Computed values

| compound | symmetry | functional | remark | structural energy difference relative to the I-42d form [meV/atom] |
|---|---|---|---|---|
| AgInTe2 | P-4m2 | AM05 | doubtful: it includes the strain energy of another functional's geometry | 8.61 |
| MgIn2Se4 | R-3m | PBE+D3(BJ) | - | -45.26 |
| GeS2 | P4_2/nmc | PBE+D3(BJ) | - | 21.20 |
| alpha-cristobalite SiO2 | - | PBE | - | 2.66 |
| CuAu-ordered CuInTe2 | P-4m2 | PET-MAD-S 1.6 (machine-learned potential) | - | 0.750 |
| LiAgF2 | Pmn2_1 | PBE+D3(BJ) | doubtful: it includes the strain energy of another functional's geometry | -8.33 |
| AgInS2 | R3m | PBEsol | - | 57.52 |
| AgGaS2 | R3m | rSCAN | doubtful: it includes the strain energy of another functional's geometry | 165.9 |
| AgInSe2 | I4_1/amd | r2SCAN+D3(BJ) | doubtful: it includes the strain energy of another functional's geometry | 53.86 |
| ZnGeAs2 | P-4m2 | PBE | - | 26.31 |
| CuInSe2 | I4_1/amd | LDA | doubtful: it includes the strain energy of another functional's geometry | 167.1 |
| CuGaSe2 | P4/mmm | PBEsol | doubtful: it includes the strain energy of another functional's geometry | 198.7 |